{"formula": "WTi2Si6", "sg": "C222", "xc": "r²SCAN", "avg. Bader charge (Ti) [e]": 1.26, "avg. Bader charge (W) [e]": 0.16, "avg. Bader charge (Si) [e]": -0.45}